Calculated properties

ZrFeGe2 in Immm, no. 71 / DFT-PBE / heat of formation: -0.52 eV atom⁻¹
CoPt2NiSi4 in Pm, no. 6 / SevenNet-0 (machine-learned potential) / heat of formation: -0.62 eV atom⁻¹